Simulation summary

formula	system	theory	remark	result
unsupported 5-cation-layer HfO₂ (101) slab cleaved from the tetragonal P42/nmc phase	orientation referred to a 3.6 Å × 3.6 Å × 5.2 Å cell, in-plane strain ε_xx = ε_yy = +1.5%, uncovered faces	r2SCAN+rVV10	not checked against measurements; it may have no barrier to the lower form; only metastable	layer-averaged bond length for cation layer 1 (layer 1 outermost, both faces averaged) 2.113 angstrom; layer-averaged bond length for cation layer 2 (layer 1 outermost, both faces averaged) 2.130 angstrom; layer-averaged bond length for cation layer 3 (layer 1 outermost, both faces averaged) 2.141 angstrom
free-standing (010) slab of polar orthorhombic (Pca21) ZrO₂ with 6 cation layers	bare slab, polar direction along c	r2SCAN+rVV10	not checked against measurements	layer-averaged bond length for cation layer 1 (layer 1 outermost, both faces averaged) 2.088 angstrom; layer-averaged bond length for cation layer 2 (layer 1 outermost, both faces averaged) 2.146 angstrom; layer-averaged bond length for cation layer 3 (layer 1 outermost, both faces averaged) 2.154 angstrom
a free-standing (010) film of 2 cation layers cut from brookite (Pbca) TiO2	indexed on a 9.2 × 5.4 × 5.1 Å cell, bare	r2SCAN+rVV10	not checked against measurements; the film left that phase as it relaxed, and what it became depends on the search	layer-averaged bond length for cation layer 1 (layer 1 outermost, both faces averaged) 1.886 angstrom
freestanding 10-cation-layer (010) slab cleaved from bulk C2/m β-Ga₂O₃	HCl adsorbed on both surfaces at 3 per 69 Å² each, indexed to lattice parameters 12.2, 3.0 and 5.8 Å	r2SCAN+rVV10	not checked against measurements; sensitive to the arrangement of H	average bond length d_avg in cation layer 1 counted from the side where the vacuum level is higher 1.955 angstrom; average bond length d_avg in cation layer 2 counted from the side where the vacuum level is higher 1.907 angstrom; average bond length d_avg in cation layer 3 counted from the side where the vacuum level is higher 1.929 angstrom; average bond length d_avg in cation layer 4 counted from the side where the vacuum level is higher 1.929 angstrom; average bond length d_avg in cation layer 5 counted from the side where the vacuum level is higher 1.930 angstrom; average bond length d_avg in cation layer 6 counted from the side where the vacuum level is higher 1.930 angstrom